We ran r2SCAN+rVV10 on the reaction Ru(EtCp)(NC4H4) → C11H12NRu* + H* (by C-H scission, on the surface's metal atoms; Ru(EtCp)(NC4H4) = (ethylcyclopentadienyl)(pyrrolyl)ruthenium) at a full inhibitor layer of aniline (bound by aniline → C6H6N* + ½ H2; 4.5 per nm²), less one molecule per cell, on clean (100)-oriented TiN surface (1.78 nm² supercell) (remark: not checked against measurements) and found that its transition-state energy (relative to the separated reactants) is 0.49 eV, its activation barrier (from the adsorbed state) is 1.11 eV and its shift of the transition-state energy by the inhibitor (inhibited less uninhibited surface, each at its best site) is 1.01 eV.